According to r2SCAN, a Ga dangling bond (backed by two As and one O) with Si in place of the Ga near the interface of Al2O3 on Ga-terminated GaAs(001) (0.7 Å into the GaAs from interface 1, the upper cation-terminated (001) face of GaAs against Al2O3) (remark: one site in one model; the same calculation in HSE06 missed its lab check) has a +1/0 trap level above the GaAs valence band edge of 0.36 eV.

At the r2SCAN level, an As vacancy near the interface of pseudomorphic In0.5Ga0.5P on GaAs(001) (4.9 Å into the GaAs from interface 1, at a site bonded to 4 Ga) (remark: one site in one model; a metastable level in HSE06; the defect moves or rebonds away from this site; not converged with the cell's size; the same calculation in HSE06 missed its lab check) shows a -1/-2 trap level above the GaAs valence band edge of 0.75 eV and a -2/-3 trap level above the GaAs valence band edge of 0.51 eV.

At the TASK level, a near-interface H_i at the GaAs(001)/pseudomorphic Al0.25Ga0.75As interface (7.0 Å into the GaAs from interface 2, bonded to 1 As + 1 Ga at charge +1, bonded to 1 Ga at charge -1) (remark: one site in one model; its depth differs with its charge; the same calculation in HSE06 missed its lab check) shows a +1/-1 trap level above the GaAs valence band edge of 0.78 eV.

According to HISS, V_Ga near the HfO2/GaAs(110) interface (5.0 Å into the GaAs from interface 2, the lower (110) face of GaAs against HfO2, at a site bonded to 4 As) (remark: one site in one model; a metastable level in HSE06; the defect moves or rebonds away from this site; the same calculation in HSE06 missed its lab check) has a +3/+2 trap level above the GaAs valence band edge of 0.46 eV and a +1/0 trap level above the GaAs valence band edge of 1.11 eV.